Simulation summary

At the r2SCAN+rVV10 level, monoclinic P5Te (C2/m) shows a theoretical Eg (freestanding monolayer) of 0.71 eV. At the r2SCAN+rVV10 level, rhombohedral LuYO2I2 (R3m) shows a V/N of 22.8 Å^3/atom.